D024 TiPd3 in No. 194, titanium-site strontium (Sr_{Ti}) (site 2 of 2), 1 in every 12 substituted
functional: r2SCAN meta-GGA
substitution energy E_sub: 0.90 eV

(001) CsNaMgO2 surface in No. 15, 9.7 Å thin film
functional: DFT-LDA
E_vac − E_CBM: 1.91 eV

(001) ZrVGe surface in No. 139, 7.2 Å thin film
functional: DFT-LDA
DOS near E_F (about ±0.2 eV): 0.863 states/eV per atom

RhF3 in Fd-3m, O substituting for F, 8.33% O
functional: PBEsol+DMFT
largest long-lived d-shell local moment in the paramagnetic state: 0.249 μB
max. d-shell μ_inst: 1.101 μB

(001) CuMoO4-III surface, 5.8 Å thin film
functional: HSE06 hybrid DFT
remark: not the ground state; doubtful: two programs disagree under PBEsol
maximum local spin moment: 0.787 μB

(11-20) Ti4Ru surface in No. 166, 8.8 Å thin film
functional: r2SCAN+SOC
WF: 4.30 eV

PdGa4Al in No. 140, neutral gallium-on-aluminum antisite (Ga_{Al}), 24 atoms per supercell, pure elements as reference
functional: r2SCAN meta-GGA
defect formation energy: 0.25 eV

BaNi4O8 in No. 166, nickel-site bismuth (Bi_{Ni}) (site 1 of 2), Bi doping level: 25%
functional: AM05+U
DOS near E_F (about ±0.4 eV): 0.055 states/eV per atom
spin polarisation near the Fermi level: 99.89 %
total spin moment per cell: 3 μB
maximum local spin moment: 1.061 μB

ordered Sn0.25Ge0.25Si0.5O2 in No. 3, neutral silicon vacancy (V_{Si}) (site 1 of 2), 24-atom host supercell
functional: RS-DDH
computed gap between the highest occupied and lowest unoccupied levels: 2.575 eV
total spin moment per cell: 4 μB
maximum local spin moment: 0.770 μB

Y5PdCu4 in No. 123
functional: r2SCAN meta-GGA
formation energy: -0.38 eV/atom

Fe3CoB4 in No. 8
functional: r2SCAN meta-GGA
remark: doubtful: it relaxed to a cell whose proportions differ from the given one's by over 8%
computed band-gap energy: 0.00 eV

Y2FeGa6, slab model of the (111) surface, thickness: approx. 15 Å, indexing: ordered cell, substitution: Al for outermost Ga
functional: r2SCAN meta-GGA
WF: 4.32 eV

Sr3Al2Ge4 in C2/m
functional: r2SCAN meta-GGA
cell parameter a: 12.70 Å
cell parameter along the b axis: 4.184 Å
lattice parameter c: 8.872 Å
mass density: 4.565 g cm⁻³
average nearest-neighbor distance ⟨d_NN⟩: 2.752 Å
β angle of the conventional unit cell: 110.4 degrees

TlNiGaF6 in No. 149
functional: SOGGA
maximum local spin moment: 1.671 μB

BaCa2P2 in No. 164, neutral barium vacancy (V_{Ba}), 45-atom host supercell
functional: HSE06 hybrid DFT
computed largest eigenvalue gap in the neighborhood of the Fermi level: 1.911 eV
computed gap between the highest occupied and lowest unoccupied levels: 0.125 eV
total spin moment per cell: 2 μB
maximum local spin moment: 0.209 μB

(11-20) MgGeSb2 surface in No. 156, 6.6 Å thin film
functional: r2SCAN meta-GGA
surface energy σ: 0.35 J/m2

(110) SrV2O6 surface in No. 12, 13.4 Å thin film
functional: revTPSS
remark: doubtful: it includes the strain energy of another functional's geometry
surface energy σ: 0.44 J/m2

(0001) Pd2Se3 surface in No. 167, 8.2 Å thin film
functional: r2SCAN meta-GGA
DOS near E_F (about ±0.4 eV): 0.728 states/eV per atom

Hf3S4Te2 in No. 156, neutral hafnium vacancy (V_{Hf}) (site 3 of 3), 36-atom host supercell
functional: rev-vdW-DF2
remark: doubtful: the cell, or its vacuum, may be too small for this result
DOS near E_F (about ±0.4 eV): 0.216 states/eV per atom

InSb3S6 in No. 36, freestanding sheet, number of layers: 1
functional: sX-LDA
computed band-gap energy: 1.82 eV

MgSc2In in No. 123, indium-site zinc (Zn_{In}), 1 in every 8 substituted
functional: DFT-LDA
DOS near E_F (about ±0.4 eV): 0.933 states/eV per atom

NbAu4Ag in No. 123, neutral gold vacancy (V_{Au}) (next to 8 Au and 4 Nb), 24-atom host supercell
functional: optB88-vdW
DOS near E_F (about ±0.4 eV): 0.535 states/eV per atom

InSbS in C2/m, O substituting for S, 1 in 12
functional: r2SCAN+D3(BJ)
cell parameter a: 12.24 Å
cell parameter along the b axis: 3.965 Å
lattice parameter c: 7.858 Å
⟨d⟩ from the doped site to its 3 NNs: 2.133 Å
relative change in mean atomic volume: -0.895 %

NiAg2Al3 in No. 187, neutral nickel vacancy (V_{Ni}), 24-atom host supercell
functional: DFT (PBEsol)
DOS near E_F (about ±0.4 eV): 0.293 states/eV per atom